Calculated properties

In the lab, ZnSnO3 (R-3) shows a = 5.284, c = 14.091 Å (ilmenite, powder X-ray diffraction). DFT-PBE predicts that ilmenite-type ZnSnO3 (R-3) has a crystal density of 6.458 g/cm3, a mean nearest-neighbor separation of 2.058 Å, a unit-cell edge length a of 5.378 Å, a cell length c of 14.29 Å and an average bond length from Zn to its 6 closest atoms of 2.198 Å.

DFT-PBE predicts that the point defect N_i[0] in cubic gallium nitride (32-atom cell, N-rich) has a defect formation enthalpy ΔHf of 4.8 eV.